First-principles data

Calculations on Sr2Pd4In3Ga (P-4m2) with r²SCAN yield a number of electrons in occupied 4s states per Ga atom of 1.4, a centroid of the occupied Ga 4s PDOS (EF = 0) of -6.14 eV, a number of electrons in occupied 4p states per Ga atom of 2.2 and a centroid of the occupied Ga 4p PDOS (EF = 0) of -2.54 eV.

With r²SCAN, we obtain for Ba3Zn2Ga (C2/c) a number of electrons in occupied 5p states per Ba atom of 6.0, a centroid of the occupied Ba 5p PDOS (EF = 0) of -14.33 eV, a number of electrons in occupied 3d states per Zn atom of 10, a centroid of the occupied Zn 3d PDOS (EF = 0) of -7.24 eV, a number of electrons in occupied 4s states per Ga atom of 1.7 and a centroid of the occupied Ga 4s PDOS (EF = 0) of -5.87 eV.

Calculations on Tl4OSe (P21/m) with r²SCAN+rVV10 yield a number of electrons in occupied 4p states per Se atom of 4.5 and a mean energy of the filled selenium 4p states measured from the valence band edge of -2.28 eV.

Calculations on MnCoGa2 (P4/mmm) with r²SCAN yield a number of electrons in occupied 3d states per Mn atom of 5.7, a centroid of the occupied Mn 3d PDOS (EF = 0) of -2.87 eV, a number of electrons in occupied 3d states per Co atom of 7.9, a centroid of the occupied Co 3d PDOS (EF = 0) of -2.13 eV, a number of electrons in occupied 4s states per Ga atom of 1.1 and a centroid of the occupied Ga 4s PDOS (EF = 0) of -7.56 eV.